First-principles data

Formula	System	Functional	Remark	Thermochemical threshold energy at 0 K [eV]
gas-phase ion-pair formation e⁻ + SiMe3F → SiMe2F⁺ + CH3⁻ + e⁻	-	B2GP-PLYP-D3(BJ)//ωB97X-D3(BJ)	not checked against measurements	10.72
process SrBr2(g) + e⁻ → SrBr(g) + Br⁺(g) + 2e⁻	-	CCSD(T)//ωB97X-D3(BJ)	not checked against measurements	15.96
gas-phase dissociative electron attachment e⁻ + Si(CH2tBu)F3 → SiF3⁻ + CH2tBu	-	ωB97M-V//ωB97X-D3(BJ)	not checked against measurements	1.77
gas-phase dissociative ionization e⁻ + Ta(OMe)4 → Ta(OMe)3⁺ + OCH3 + 2 e⁻	-	r2SCAN-D4//ωB97X-D3(BJ)	not checked against measurements	9.44
the gas-phase dissociative electron attachment e⁻ + RuF(CO)2 → Ru(CO)2 + F⁻	-	r2SCAN-D4//ωB97X-D3(BJ)	not checked against measurements	1.71
gas-phase dissociative electron attachment e⁻ + CF3COMe → CF3CO⁻ + CH3	parent molecule: 1,1,1-trifluoroacetone	PBE0-D3(BJ)//ωB97X-D3(BJ)	not checked against measurements	2.38
gas-phase dissociative ionization e⁻ + Ru(CO)2(CNMe) → Ru(CO)(CNMe)⁺ + CO + 2 e⁻	CNMe: methyl isocyanide	CCSD(T)//ωB97X-D3(BJ)	not checked against measurements	8.37
Al(SiH3) + H⁻ channel of DEA to gaseous AlH(SiH3)	-	ωB97M-V//ωB97X-D3(BJ)	not checked against measurements	1.28
the gas-phase ion-pair formation e⁻ + SiMe2(NH2) → SiMe2⁺ + NH2⁻ + e⁻	-	PBE0-D3(BJ)//ωB97X-D3(BJ)	not checked against measurements	10.56
gas-phase dissociative ionization e⁻ + SiCp → Si⁺ + Cp + 2 e⁻	-	B2GP-PLYP-D3(BJ)//ωB97X-D3(BJ)	not checked against measurements	11.06
dissociative electron capture by gaseous Ge(SH)3 to form the Ge(SH)2⁻ anion and neutral SH	-	B2GP-PLYP-D3(BJ)//ωB97X-D3(BJ)	not checked against measurements	0.46
the gas-phase dissociative ionization e⁻ + TaO2I → TaOI⁺ + O + 2 e⁻	-	CCSD(T)//ωB97X-D3(BJ)	not checked against measurements	14.70
NFBr + Br⁻ channel of DEA to gaseous NFBr2	-	r2SCAN-D4//ωB97X-D3(BJ)	not checked against measurements	-2.26
IrCl + Br⁻ channel of DEA to gaseous IrClBr	-	r2SCAN-D4//ωB97X-D3(BJ)	not checked against measurements	0.36
gas-phase dissociative ionization e⁻ + AuMe → Au + CH3⁺ + 2 e⁻	-	PBE0-D3(BJ)//ωB97X-D3(BJ)	not checked against measurements	12.56
the gas-phase dissociative ionization e⁻ + AlH2(SiMe3) → AlH(SiMe3)⁺ + H + 2 e⁻	-	B2GP-PLYP-D3(BJ)//ωB97X-D3(BJ)	not checked against measurements	9.36